Computed values

Within WC, InN (space group Fm-3m) (at the lattice parameters of YN) is found to have a compression modulus of 88 GPa. When unstrained InN (rocksalt, Fm-3m) is measured, the bulk modulus is 170 GPa.